DFT results

KBiHf2O6 (P4/mmm) by DFT (PBE) (remark: doubtful: it includes the strain energy of another functional's geometry) → heat of formation -2.54 eV per atom
ordered PbS0.5Se0.5 (C2/m) by MACE-MPA-0 (machine-learned potential) → heat of formation -0.56 eV per atom
ordered Mo0.5W0.5O2 (Cmmm) by DFT (PBE) → heat of formation -1.90 eV per atom
Sr2GaNbO6 (P4/mmm) by MACE-MPA-0 (machine-learned potential) → heat of formation -2.77 eV per atom
WNbSi2 (Pmc2_1) by DFT (PBEsol) → heat of formation -0.34 eV per atom
CuGeO2 (P4/nmm) by vdW-DF-C09 (remark: doubtful: it includes the strain energy of another functional's geometry) → heat of formation -0.92 eV per atom
TaSSe (C2) by DFT-LDA (remark: doubtful: it includes the strain energy of another functional's geometry) → heat of formation -1.03 eV per atom
MoSb2 (Pnnm) by DFT (PBEsol) → heat of formation 0.16 eV per atom
TiSnS3Se (P3m1) by DFT-LDA (remark: doubtful: it includes the strain energy of another functional's geometry) → heat of formation -0.68 eV per atom
ordered Al0.5In0.5Sb (F-43m) by SCAN (remark: doubtful: it includes the strain energy of another functional's geometry) → heat of formation -0.17 eV per atom
HfSSe (P3m1) by PET-OMat-S+D3(BJ) (machine-learned potential) → heat of formation -1.52 eV per atom
Si5C4Ge (Imm2) by r2SCAN meta-GGA → heat of formation -0.04 eV per atom
InAlPAs (P3m1) by DFT (PBEsol) → heat of formation -0.34 eV per atom
antiperovskite YPd3B by DFT-LDA → heat of formation -0.64 eV per atom
ordered Sc0.8Ga0.2N (C2/m) by DFT (PBE) → heat of formation -1.48 eV per atom
AlB5N3P3 (Cm) by DFT-LDA (remark: doubtful: it includes the strain energy of another functional's geometry) → heat of formation -0.50 eV per atom
Sr2SnZrO6 (Fm-3m) by SCAN → heat of formation -3.10 eV per atom
HfZrTi2O8 (Amm2) by DFT (PBEsol) → heat of formation -3.25 eV per atom
GeSi5 (Cmc2_1) by DFT (PBE) → heat of formation 0.10 eV per atom
WMo3Te8 (Pmm2) by DFT (PBE) (remark: doubtful: it includes the strain energy of another functional's geometry) → heat of formation -0.23 eV per atom
HfTiNbN3 (P3m1) by DFT (PBE) (remark: doubtful: it includes the strain energy of another functional's geometry) → heat of formation -1.68 eV per atom
ordered PtGe0.5Si0.5 (Pm) by DFT (PBEsol) → heat of formation -0.62 eV per atom
ordered Mg0.5Zn0.5Sc2O4 (F-43m) by DFT-LDA (remark: doubtful: it includes the strain energy of another functional's geometry) → heat of formation -3.41 eV per atom
PbSi3C3Sn (Pmm2) by DFT (PBE) → heat of formation 0.34 eV per atom